Simulation summary

[a learned potential, quasi-harmonic to first order, on a structure that the potential relaxed and DFT didn't] trigonal Nb2MgCN2 (P-3m1): linear thermal expansion coefficient α_c at 300 K calculated with a machine learning interatomic potential = 8.7 ppm/K
[r2SCAN] TlCuHgSe2 (Pnma): net magnetization = 0.0 μ_B/atom